DFT results

When the S-decorated Σ9 (221)[1-10] symmetric tilt grain boundary in fcc Rh (1.15 at/nm² of solute) is calculated with RPBE (remark: the same calculation in r2SCAN missed its lab check), the segregation energy from its most stable site in bulk Rh (negative if bound) (most stable site) is -1.48 eV. When the reaction Cl* + Si2H6 → H* + SiH2(SiH3)Cl on Cl/Si(100)-(2×1) at one Cl per dimer atom (1.18 nm² supercell) is calculated with r2SCAN+rVV10, the length of the new H-Si bond in the product is 1.49 Å.